Calculated properties

## cubic perovskite RbZnF3 (Pm-3m)
WC+SOC results
electron effective mass m*: 0.42 mₑ